Simulation summary

crystal; symmetry; case; method; remark; result
VYS₄; I4₁/a, #88; -; PBE0-1/3+SOC; -; computed bandgap 2.63 eV
CrB-type zirconium monosilicide; -; +3% (010) biaxial strain; HISS; doubtful; mean magnitude of the group velocity on the Fermi surface 4.635 10⁵ m/s
Sn₂CdHgSb₄; I4̄, #82; -; PET-OMat-S (machine-learned potential); -; minimum optical phonon frequency ω_min at the Γ point (imaginary modes negative) 17.53 cm^-1
Hf₂N₂Se; P6₃/mmc, #194; +0.75% (0001) biaxial strain; r2SCAN+rVV10; -; computed smallest valence-to-conduction band gap at the same k-point 2.114 eV